* (001) BaRh4Sn6 surface (I-42m, tetragonal), 14.4 Å slab: PET-OMAD-S (machine-learned potential) surface energy 0.9 J m-2